First-principles data

r2SCAN with HSE06 band edges predicts that the F self-interstitial (Fᵢ) in Ca₅(BO₃)₃F (space group Cm) (remark: further charges may be stable) has a ZPL position for electron capture by a center of charge 0 of 4.44 eV, a Franck–Condon shift for electron capture at charge 0 of 2.12 eV, a mean energy of the phonons coupled to electron capture by a center of charge 0 of 70 meV, a classical ΔE_b for nonradiative electron capture at charge 0 of 0.63 eV, a PL peak position for radiative electron capture by the 0 charge state of 2.31 eV and an emission linewidth at 300 K for electron capture by the 0 charge state of 0.97 eV.